First-principles data

Task: estimate the PBEsol on r2SCAN geometries result for one impact of a neutral 75 eV Ar atom on free monolayer of h-BN (incident along the normal, aimed at a point 0.1 Å from the highest B atom, on a line that passes 0.10 Å from B at the top and 1.38 Å from N at the top, slab at 0 K) (remark: not checked against measurements; one trajectory, not a mean).
Answer: residual energy change ΔE (relaxed slab and departed species at rest minus unperturbed slab and free projectile) 16.98 eV